Computed values

Task: estimate the PET-MAD-S 1.6 (machine-learned potential) result for MgCu2SiSSe3 [Cm] (+1.6% biaxial strain in the (001) plane).
Answer: energy relative to the unstrained cell 2.330 meV/atom and mean in-plane stress, positive in tension 1.089 GPa

Q: What does WC give for CdZn₂SeTe₂ [P3m1, no. 156] (+1.5% uniaxial strain parallel to [112̄0])?
A: The energy relative to the unstrained cell is 1.012 meV/atom and the uniaxial stress, positive in tension is 0.765 GPa.

Q: What does DFT-r2SCAN give for chalcopyrite AgInSe₂ ((110) biaxial strain, ε_∥ = +1%, ε_⊥ = 0)?
A: The energy relative to the unstrained cell is 1.874 meV/atom and the mean in-plane stress, positive in tension is 1.087 GPa.

Q: What does r2SCAN+D3(BJ) give for NbMo3Se6Te2 [P3m1] (+1.6% biaxial strain in the (0001) plane)?
A: The energy relative to the unstrained cell is 6.604 meV/atom and the mean in-plane stress, positive in tension is 3.016 GPa.